Within PBEsol, Ge on Co's site in Co [Fm-3m] is found to have a local moment on the solute of -0.1 μB and a change in the total moment from the defect of -3.5 μB.